Simulation summary

Ti4CoNiAl5 [Pm], -2% biaxial strain in the (010) plane
functional: DFT (r2SCAN)
DOS near EF (about ±0.4 eV): 0.537 states/eV per atom
mean in-plane stress σ∥ (positive = tensile): -5.326 GPa

Sc5Sb4Se [I4/m, tetragonal]
functional: DFT (LDA)
computed band gap: 0.00 eV